r2SCAN gives a neutral copper interstitial in orthorhombic Sc3Cu (space group Immm, no. 71) (36-atom cell) a density of states N(E) averaged over approximately EF ± 0.4 eV of 1.041 states/eV per atom.

r2SCAN gives Zr2AlSi2 (space group Immm) a density of states N(E) averaged over approximately EF ± 0.2 eV of 0.414 states/eV per atom.

PBEsol predicts that monoclinic Ba4SnTe3S12 (space group Pm, no. 6) has a ΔEf of -0.97 eV per atom.

r2SCAN+D3(BJ) predicts that I substituting for Cl in a sheet of SbSeCl (1 in 12) (remark: doubtful) has an EA of 4.37 eV.

AM05 gives a tetragonal Sc2RuIn(110) slab (space group P4/mmm, no. 123) (6.9 Å film) a work function Φ of 3.57 eV.

LDA predicts that tetragonal Ba2SrAlO (space group P4/mmm, no. 123) (remark: doubtful: the cell and its end members may not have kept one structure) has an excess enthalpy over a mechanical mixture of Pm-3m Ba3AlO and Pm-3m Sr3AlO of -1.381 meV/atom.

LDA gives the (100) surface of KLi2SbSe4 (space group I-42m) (3.5 Å film) a theoretical bandgap of 1.81 eV.

r2SCAN predicts that monoclinic Mg6ZnGa (space group C2/m, no. 12) has a density of states N(E) averaged over approximately EF ± 0.4 eV of 0.354 states/eV per atom.

r2SCAN predicts that tetragonal Co9B2Ge4 (space group I-42m, no. 121) has a unit cell dimension a of 8.662 Å and a c-axis length of 4.272 Å.

BLYP gives rhombohedral ZrHgS2 (space group R-3m, no. 166) (remark: doubtful: it includes the strain energy of another functional's geometry) a ΔEf of -1.30 eV per atom.

r2SCAN predicts that a hafnium atom occupying a titanium lattice site (6-fold site) in Ti4C3Ge MAX phase (12.5% Hf) has a density of states N(E) averaged over approximately EF ± 0.4 eV of 0.273 states/eV per atom.

r2SCAN+rVV10 predicts that orthorhombic CrSeI (space group Pmmn, no. 59) has an average volume per atom of 27.4 Å^3/atom.

PBEsol gives the (110) surface of MoRuAl (space group I4mm) (8.3 Å film) a density of states N(E) averaged over approximately EF ± 0.2 eV of 0.594 states/eV per atom.

r2SCAN gives orthorhombic Nb4VW3 (space group Cmmm, no. 65) a mean separation ⟨d⟩ between niobium and its 8 closest neighbors of 2.777 Å.

MS0 predicts that a gold atom occupying a nickel lattice site (3-fold site) in monoclinic Ti4NbNi3Ge4 (space group Pm, no. 6) (1 in 6) has a density of states N(E) averaged over approximately EF ± 0.4 eV of 0.647 states/eV per atom.

BEEF-vdW predicts that orthorhombic Nb2Al3Pt3 (space group Pmmn, no. 59) has a density of states N(E) averaged over approximately EF ± 0.4 eV of 0.684 states/eV per atom.